formula, space group, case, theory, remark, specific surface energy [J/m^2]
(101)-oriented Cr₈Rh surface, I4/mmm, 5.4 Å film, HISS, doubtful: it includes the strain energy of another functional's geometry, 3.41
(112̄0)-oriented Ni₂AuSn₄ surface, R3̄m, 4.2 Å film, r2SCAN meta-GGA, -, 0.86
Mg2PdAl, P63/mmc, "(0001) surface, 4.3 Å film", r²SCAN+SOC, doubtful: it includes the strain energy of another functional's geometry, 0.87
Ir8Rh2Co, C2/m, "(100) surface, 13.2 Å film", PET-OMat-S (machine-learned potential), -, 2.71
InGaP2, Cm, "(010) surface, 4.0 Å film", PET-OMat-S+D3(BJ) (machine-learned potential), -, 0.74
TaRuRhGa, I-4m2, "(100) surface, 10.3 Å film", GGA-PBEsol, -, 2.65
(101)-oriented AgCu₃ surface, P4/nmm, 8.0 Å film, DFT-LDA, doubtful: it includes the strain energy of another functional's geometry, 2.13
cesium tetrahydridoborate (CsBH₄), F4̄3m, "(110) surface plane, 12.8 Å film", GGA-PBEsol, -, 0.18
Rh2Zn, I4/mmm, "(001) surface, 5.5 Å film", r²SCAN+rVV10, doubtful: it includes the strain energy of another functional's geometry, 3.17